[MACE-MPA-0 (machine-learned potential)] Ti3SeS2 [No. 8], titanium-site tin (next to 3 S and 3 Se), 1 out of 18: substitution energy = 3.78 eV